DFT results

PET-OMAD-S (machine-learned potential) run on Ga3N2P in P3m1, -2% biaxial strain in the (0001) plane finished: volume = 13.5 Å³ per atom
PET-MAD-S 1.6 (machine-learned potential) run on KAgH2O2 in Amm2, at 6 GPa (remark: doubtful: it relaxed to a cell whose proportions differ from the given one's by over 8%) finished: volume = 11.1 Å³ per atom